First-principles data

crystal	symmetry	method	remark	energy of mixing from Ga3P2N and Ga3AsP2 in the Cc structure [meV/atom]
Ga<sub>6</sub>AsP<sub>4</sub>N	P1, triclinic	PBE+D3(BJ)	doubtful: it includes the strain energy of another functional's geometry	33.39